First-principles data

1. tetragonal GdNbO4, (101) facet, 9.4 Å film: HISS ionization potential (IP) 6.93 eV
2. Ta2Ru3IrAl2 (P4mm): GGA-PBEsol E_f -0.64 eV atom⁻¹
3. tetragonal ScPd5S (P4/mmm, #123), neutral sulfur-site vacancy, 28-atom cell: GGA-PBEsol near-Fermi-level density of states (DOS, window half-width ≈ 0.4 eV) 0.357 states/eV per atom
4. tetragonal TiTe (P4/nmm, #129), neutral interstitial titanium, 32-atom cell: LDA near-Fermi-level density of states (DOS, window half-width ≈ 0.4 eV) 0.879 states/eV per atom